compound & space group & system & method & remark & formation energy [eV/atom] \\
\hline
Mo2 Nb1 S10 Ti2 & Cm, #8 & - & rVV10 & - & -1.09 \\
Al1 C2 Cr4 Ge1 & P$\bar{6}$m2, #187 & - & r²SCAN & doubtful: a missing or small moment may come from starting with too little spin, or none & -0.02 \\
Ga1 Ni2 Pt1 & I$\bar{4}$m2, #119 & - & r²SCAN & - & -0.35 \\
Al1 Ca3 Ir6 Nb3 Zn2 & F222, #22 & - & HSE06 & doubtful: it includes the strain energy of another functional's geometry & -0.54 \\
Si1 Sn1 Te3 & P$\bar{3}$1m, #162 & - & r²SCAN+rVV10 & - & -0.19 \\
Ni4 Pb1 Sn1 Yb2 & P4/mmm, #123 & - & r²SCAN & doubtful & -0.10 \\
CaAg2TeSe4 & Imma & - & r²SCAN & - & -0.57 \\
SnGeSe2 & P21/m & - & optB86b-vdW & doubtful: it includes the strain energy of another functional's geometry & -0.37 \\
Cd2 S2 Se3 Te1 Zn4 & Cm, #8 & - & PBEsol & - & -0.61 \\
Ag7 Pd2 & P$\bar{6}$2m, #189 & - & PET-OMAD-S (machine-learned potential) & - & 0.02 \\
B4 Co1 Ni8 Pd2 Pt1 & Cm, #8 & - & HSE06 & doubtful: it includes the strain energy of another functional's geometry & -0.21 \\
Hf4PtS10 & C2/m & sheet, 1 layer & r²SCAN+D3(BJ) & - & -1.51 \\